DFT results

At the LAK with a full core hole on r2SCAN geometries level, an O atom (neighbours Ga at 1.82 Å (which has 3 O), Ga at 1.89 Å (4 O), In at 2.22 Å (5 O); 2.98 Å from the defect) at an O vacancy (charge +2; the missing O was bonded to 1 Ga and 2 Zn; nearest metals Ga at 2.5 Å, Zn at 2.8 Å, Zn at 2.9 Å, In at 3.0 Å and Ga at 3.7 Å) in low-density amorphous InGaZnO$_{4}$ (4.75 g/cm³) (broadened by 1 eV, energy scale aligned to the experimental peak of ZnO) (remark: such values missed their lab check; a learned potential made the glass) shows an O K-edge XANES onset energy at σ = 0.25 Mb of 531.76 eV, an intensity-weighted mean energy of the O K-edge absorption (528–548 eV) of 538.45 eV, an energy position of peak 1 of 4 in the O K-edge X-ray absorption near-edge structure of 532.9 eV, an O K-edge absorption peak energy (2nd of 4 peaks) of 536.4 eV, an energy of the 3rd of 4 absorption maxima at the oxygen K edge of 539.5 eV and an O K-edge XANES peak energy (peak 4 of 4) of 544.1 eV.
At the r2SCAN+rVV10 level, an inhibitor layer of ethanol (bound by EtOH + OH* → C2H5O* + H2O) on amorphous MoO3 with 4.1 OH per nm² (a model of molybdenum's native oxide) (1.46 nm² cell, 0.7 molecules per nm²) (remark: one patch of a glass that a learned potential made) shows a highest occupied level of the slab relative to vacuum of -8.05 eV and a conduction-band edge of the slab with respect to the vacuum level of -5.77 eV.
According to RPBE-D3//r2SCAN+rVV10, pyridine adsorbed on amorphous SiO2 with 4.1 F per nm² (non-dissociative adsorption, θ = 0.69 nm⁻²) (remark: not checked against measurements; one small patch, and a learned potential made the glass; the surface is metastable, as it has a lower form) has a binding energy to the surface (negative if bound) of -0.50 eV.
At the rev-vdW-DF2//r2SCAN+rVV10 level, the ligand transfer F* + BCl3 → Cl* + BFCl2, which hands Cl to a top Hf atom (originally bonded to 5 F and 3 O; already with 2 Cl in place of as many F; already 2.8 Å from its original site) on fluorinated ($\bar{1}$11) surface of monoclinic HfO$_{2}$ with 18.3 F atoms per nm² (lateral cell area of 1.31 nm²) (remark: not checked against measurements; other bonds change too; the starting surface has a lower form; the surface is metastable, as it has a lower form) shows an energy of the separated products relative to the separated reactants of -0.17 eV, an energy of the adsorbed products relative to the separated reactants, before desorption of -1.02 eV and a reaction energy of the product desorption step of 0.85 eV.
According to ωB97M-V//ωB97X-D3(BJ), the gas-phase dissociation TeCl(SMe)⁺ → Te(SMe) + Cl⁺ (remark: not checked against measurements) has a dissociation energy (T = 0 K) of 7.26 eV.
At the rev-vdW-DF2 level, the reaction MoHCp(CO)2* → MoH(CO)2* + (Cp)* on Mo(110) (remark: this method missed its lab check; a lower path, on which other bonds change too, may exist; DFT didn't follow the whole path) shows a barrier height from the adsorbed reactant to the transition state of 2.05 eV.
According to r2SCAN+rVV10, the reaction C2H4(g) → C2H4* (addition to dangling bonds; one C atom bonds to the bare site) at a bare C atom on otherwise H-covered 4H-SiC(000-1) (a neighbouring C bears H, 0.98 nm² cell) has a ZPE correction to the activation barrier, relative to the adsorbed state of 0.00 eV, a zero-point energy correction to the transition-state energy relative to the separated reactants of 0.02 eV, a change in zero-point energy on adsorption, before reaction of 0.03 eV and a ZPE contribution to the overall reaction energy, from the separated reactants to the product of 0.05 eV.
At the transition-state theory on optB88-vdW//r2SCAN+rVV10 level, the reaction C5H7O2* + H2O → Hacac + OH* at a full inhibitor layer of acetylacetone (enol) (bound by Hacac + NH2* → C5H7O2* + NH3; 3.4 per nm²) on NH$_{2}$/NH-terminated amorphous Si$_{3}$N$_{4}$ (4.3 NH$_{2}$/nm², 4.3 NH/nm²) (at a gas pressure of 10 Pa, in a 1.16 nm² simulation cell) (remark: r2SCAN+rVV10 missed its lab check on layers' densities and losses; a higher saddle may lie on the way; its edge-sharing tetrahedra may be unusually reactive; one patch of a glass that a learned potential made; the slab has a lower form) shows an E$_{a}$(from adsorbed state, 250 °C) in the Arrhenius rate law of 0.85 eV, a lg(k/s⁻¹) for the reaction starting from the adsorbed state, 250 °C of 2.6, a log10 of the rate constant of the reverse reaction in s⁻¹ at 250 °C of -2.2 and a log10 of the reactive sticking probability at 250 °C of -10.1.
At the r2SCAN level, Si substituting for N ($\mathrm{Si_{N}}$) in hexagonal gallium nitride (charge 0, Cs but nearly C3v symmetry, local vibrational mode: the highest of 3, mainly a stretch of Ga-Si, in a phonon gap) shows a kinetic energy distribution (KED) fraction for the Si atom in the defect of 0.69, a mode KE fraction on one Ga (2.21 Å from defect Si) of 0.14, a mode KE fraction on one Ga (2.22 Å from defect Si) of 0.05, a mode KE fraction on one Ga (2.23 Å from defect Si) of 0.02 and an angle of the mode eigenvector to the crystallographic c axis at the defect's silicon atom of 18 degrees.
At the HSE06 on r2SCAN geometries level, an O atom (bonded to 3 In and 1 Ga; 2.83 Å from the defect) (the lower in coupling of 2 such) at an O vacancy holding one H (charge +1; as H on metal; the missing O was bonded to 4 In; nearest metals In at 2.0 Å, In at 2.3 Å, In at 2.6 Å, In at 2.7 Å and Ga at 3.4 Å) in amorphous mixed oxide of indium, gallium and zinc in the atomic proportions 10:1:1 (remark: such values missed their lab check; a learned potential made the glass) shows a ¹⁷O C_Q of -2.95 MHz.
At the rev-vdW-DF2 level, NiCp(NO) adsorbed on Ni-terminated δ-Ni2Si(100) (axes b < a < c) shows a shortest Ni–Si bond length between adsorbate and surface of 2.32 Å, a shortest nickel-nickel bond from adsorbate to surface of 2.53 Å, a shortest C–Ni bond length between adsorbate and surface of 2.12 Å, a shortest N–Ni bond length between adsorbate and surface of 1.83 Å, a longest C–C bond in the adsorbed species of 1.48 Å and a Ni-C bond length of the adsorbed species of 2.03 Å.
At the r2SCAN level, the migration of a substitutional Ge impurity atom into a neighboring V_W in W (tungsten) (#229) (hop length 2.74 Å, hop vector (0.5, 0.5, 0.5) in units of the lattice vectors a, b, c) (remark: not checked against measurements) shows a migration barrier of 0.19 eV.
At the ωB97X-D3(BJ) level, gaseous Si(CH3)2(N(CH3)2)(N(CH2)(CH3)) shows a μ of 1.29 D.
At the HSE06 on r2SCAN+rVV10 geometries level, non-polar orthorhombic (Pbcn) Hf0.5Zr0.5O2 with Co on 3.12% of the cation sites and compensating vacancies on 1.56% of the O sites (stress-free, one quasi-random Zr16Hf15CoO63 cell) (remark: not checked against measurements) shows a theoretical bandgap energy (counting any defect levels) of 3.72 eV.
According to HSE06, H at an interstitial site in amorphous In-Ga-Zn oxide (In:Ga:Zn = 2:1:1 at. ratio) (averaged over sites) (remark: a learned potential made the glass; not checked against measurements; the RPA puts such levels lower in energy; some of its traps are shallow in r2SCAN, and may ionise in a larger cell) has a charge-state transition level (+/-) under the CBM of -0.77 eV and an E$_{CBM}$ − ε(+1/-1), with any energy-lowering hop made in each charge state of -0.79 eV.
According to transition-state theory on RPBE//r2SCAN+rVV10, the etch step COF2(g) → COF (on 2 Si) + F (on 1 Si) (COF2 breaking its C-F bond) on adsorbate-free Si(100)-p(2×2), buckled dimers (lateral cell area of 1.18 nm²) (remark: not checked against measurements) has a base-10 logarithm of the forward rate constant in s⁻¹ at 25 °C, with the adsorbed state as the initial state of 5.5, a base-10 logarithm of the forward rate constant in s⁻¹ at 250 °C, with the adsorbed state as the initial state of 8.5 and a base-10 logarithm of the forward rate constant in s⁻¹ at 600 °C, with the adsorbed state as the initial state of 10.1.